Simulation summary

crystal & symmetry & system & method & remark & result \\
\hline
monoclinic zirconium dioxide & P2$_1$/c & substitutional Hg impurity at the Zr site (HgZr), net spin 0 μB at charge +2 and 1 μB at charge +1 & HISS & the host also self-traps holes; such barriers missed their lab check, and real ones can be far lower & E$_b$,p (classical, CC diagram, q = +1 before capture) 0.01 eV; ΔE$_b$ for h⁺ capture (Marcus), initial charge state +1 0.01 eV \\
TiI + O⁻ channel of DEA to gaseous TiOI & - & - & CCSD(T)//ωB97X-D3(BJ) & not checked against measurements; some of this molecule's thresholds have a large triples correction & E$_{th}$ (thermochemical, 0 K) 5.94 eV \\
gas-phase dissociation ScCl2(OMe) → ScCl2 + OCH3 & - & - & PBE0-D3(BJ)//ωB97X-D3(BJ) & not checked against measurements & ΔE$_{diss}$(0 K) 4.97 eV \\
wurtzite AlN in which Be replaces 12.5% of the cations and 4.17% of the N sites are left vacant for charge compensation & - & stress-free, one quasi-random Al42Be6N46 cell, single domain & r2SCAN & not checked against measurements & elastic constant C$_{11}$ 367 GPa; elastic constant C$_{12}$ 129 GPa; elastic constant C$_{13}$ 101 GPa; elastic constant C$_{33}$ 345 GPa; elastic constant C$_{44}$ 111 GPa \\
the gas-phase reaction TiCl3(NEtMe) → TiCl2(NEtMe) + Cl & - & - & ωB97M(2)//PBE0-D3(BJ) & - & BDE_298 411.3 kJ mol⁻¹ \\
isolated neutral In–La diatomic system & - & lowest electronic state found, spin-unrestricted & scalar-relativistic r²SCAN & - & difference between the numbers of majority- and minority-spin electrons at 1.5 Å 0.00; difference between the numbers of majority- and minority-spin electrons at 1.6 Å 0.00; difference between the numbers of majority- and minority-spin electrons at 1.8 Å 0.00; difference between the numbers of majority- and minority-spin electrons at 2 Å 0.00; difference between the numbers of majority- and minority-spin electrons at 2.2 Å 0.00; difference between the numbers of majority- and minority-spin electrons at 2.4 Å 2 \\
the gas-phase reaction NbCp(CO)4 → Nb(CO)4 + Cp & - & - & a collision-limit estimate on r²SCAN-D4//PBE0-D3(BJ) with Lindemann falloff & not checked against measurements & log10 of the upper-bound first-order rate constant (s⁻¹) at 300 °C under 100 Pa of N$_2$ -17.7 \\
methylated amorphous SiO$_2$ with 2.8 × 10¹⁴ Si-CH$_3$/cm² and 1.4 × 10¹⁴ OH/cm² (SiOCH model) & - & reaction C-H* + RuO4 → C-(RuO4·H)* at a full inhibitor layer of butyltrihydroxysilane (bound by Si(nBu)(OH)3 → SiC4H11O3* + H*; 2.8 per nm²), 1.45 nm² cell & rev-vdW-DF2//r²SCAN+rVV10 & not checked against measurements; an unconfirmed saddle; one patch of a glass that a learned potential made; the slab may have a lower form & transition-state level, with the zero of energy at the separated reactants 1.08 eV; activation barrier relative to the adsorbed state 1.50 eV; ΔE$_{TS}$, inhibited minus uninhibited surface, each at its best site 0.25 eV \\